MACE-MPA-0+D3(BJ) (machine-learned potential) predicts that triclinic C4H12F4O2Se2Sn2 (space group P-1) has a lowest optical phonon at the zone centre (negative if imaginary) of 42.73 cm⁻¹.